{"compound": "an N dangling bond (backed by two Si and one Ga) near the interface of Si3N4 on the polar faces of GaN", "system": "1.3 Å into the amorphous Si3N4 from interface 1, the Ga face, (0001), of GaN against Si3N4, Fermi level at the VBM of GaN, against H2 molecules", "method": "r²SCAN", "remark": "one site in one model; the carrier is trapped on other atoms nearby; not checked against measurements", "formation energy from the H-passivated site (charge 0) [eV]": 2.03}